First-principles data

| Crystal | Space group | System | Method | Mean nearest-neighbour (NN) spacing [angstrom] | Vertical distance between the film's topmost and bottommost nuclei [angstrom] | Shortest interatomic distance [angstrom] |
|---|---|---|---|---|---|---|
| Rb2NaP | P63/mmc | (10-10) surface, 4.6 Å film | r2SCAN | 3.012 | 3.808 | 2.651 |
| YGa₃Al₂ | #164 | (112̄0) facet, d_slab = 6.8 Å | r2SCAN | 2.711 | 4.605 | 2.607 |
| Mg₃SSe₂ | #9 | (010) facet, d_slab = 12.4 Å | HSE06 | 2.454 | 10.64 | 2.360 |
| L12 Fe₃Ga | - | (311) facet, d_slab = 5.4 Å | r2SCAN | 2.477 | 4.492 | 2.432 |
| ordered Ta₀.₈Nb₀.₂W | #123 | (110) facet, d_slab = 9.1 Å | r2SCAN | 2.740 | 6.856 | 2.722 |
| NaGaAs | #12 | (001) facet, d_slab = 7.1 Å | HSE06 | 2.659 | 4.630 | 2.539 |
| ScTi₂PtN | #140 | (100) facet, d_slab = 11.4 Å | r2SCAN | 2.185 | 10.30 | 1.961 |
| Hf₂CN₄ | #164 | (112̄0) facet, d_slab = 3.5 Å | HSE06 | 1.658 | 2.010 | 1.229 |